Calculated properties

According to LDA, Ta3W (P2/m) has a theoretical bandgap of 0.00 eV.